Simulation summary

LDA+U run on USOCl2 [#160] (remark: doubtful: the cell and its end members may not have kept one structure) finished: excess enthalpy over a mechanical mixture of R-3m UO2Cl2 and R-3m US2Cl2 = 26.00 meV atom⁻¹